DFT results

At the HSE06+D3 level, HgIF (space group P21/m) shows a heat of formation of -0.91 eV/atom.

According to r²SCAN, Bi3Ga5O12 (space group Ia-3d) has a heat of formation of -1.78 eV/atom.

At the HSE level, LuScAl2O6 (space group Pmn21) shows a heat of formation of -3.42 eV/atom.

According to HSE06+D3, In3O2(OH)4F (space group P21/m) has a heat of formation of -1.54 eV/atom.

According to r²SCAN, strontium monouranate (space group Cmmm) has a heat of formation of -3.36 eV/atom. In experiments on SrUO4 (β, Pbcm), the formation enthalpy is -469.9 kcal/mol (298 K, solution calorimetry).

At the r²SCAN level, Cu2SeS (space group Pna21) shows a heat of formation of -0.22 eV/atom.

According to r²SCAN, Na4CaSc(PO4)3 (space group R3c) has a heat of formation of -2.76 eV/atom.

According to r2SCAN+U, SrMg6Al6Ti2O20 (space group R-3) has a heat of formation of -3.22 eV/atom.

According to r2SCAN+rVV10, YIrO4 (space group P21/c) has a heat of formation of -2.15 eV/atom.

At the r²SCAN level, CaRhO3 (space group R-3) shows a heat of formation of -1.83 eV/atom.

According to r²SCAN, YAgF4 (space group Cm) has a heat of formation of -3.39 eV/atom.

According to r²SCAN, TiCoGa5 (space group I4/mmm) has a heat of formation of -0.30 eV/atom.

According to r2SCAN+rVV10, CsCuZn12Al2 (space group P-62m) has a heat of formation of -0.02 eV/atom.

According to r²SCAN, Ti3Os5Ge2 (space group I4/m) has a heat of formation of -0.52 eV/atom.

At the r²SCAN level, Cd(OH)2 (space group Cm) shows a heat of formation of -1.16 eV/atom. As measured, Cd(OH)2 (hexagonal, P-3m1) has a formation enthalpy of -561 kJ/mol (298 K).

According to r²SCAN, CrRh2 (space group P63/mmc) has a heat of formation of -0.10 eV/atom.

According to HSEsol, Ba4Ga2HfTeO12 (space group R-3m) has a heat of formation of -2.60 eV/atom.

At the r²SCAN level, Ti2B3 (space group Cmcm) shows a heat of formation of -1.03 eV/atom.

According to r2SCAN+rVV10, Hf2TaCl (space group R-3m) has a heat of formation of -0.56 eV/atom.

According to r2SCANh, Mg15BeSi16As24P8 (space group P1) has a heat of formation of -0.44 eV/atom.

According to r²SCAN, Zr9N10 (space group R-3m) has a heat of formation of -1.78 eV/atom.

According to r²SCAN, Al3S4Cl (space group C2) has a heat of formation of -1.24 eV/atom.

According to HSEsol, Mg8Hg3SnTe12 (space group Cm) has a heat of formation of -0.72 eV/atom.

At the HSE level, MgBe2S3 (space group Cc) shows a heat of formation of -1.26 eV/atom.

At the r²SCAN level, Ti2WC3 (space group P63/mmc) (no spin) shows a heat of formation of -0.58 eV/atom.

At the HSE level, ordered ZnSn0.5Si0.5N2 (space group Pc) shows a heat of formation of -0.42 eV/atom.

At the r²SCAN level, Cs2Sc6Ge6N3 (space group P-3) (spin polarization neglected) shows a heat of formation of -0.83 eV/atom.

At the r2SCAN+U level, NiS2O7 (space group P21/c) shows a heat of formation of -1.44 eV/atom.

According to r2SCAN+U, Mg2ZrV2O6 (space group Pnma) has a heat of formation of -2.87 eV/atom.

At the r2SCAN+rVV10 level, Zr3C2 (space group R-3m) shows a heat of formation of -0.84 eV/atom.

At the r²SCAN level, Mg2HfIr2 (space group I4/mmm) shows a heat of formation of -0.73 eV/atom.

At the r²SCAN level, Ba6Mo5O20(AsO4) (space group P-1) shows a heat of formation of -2.61 eV/atom.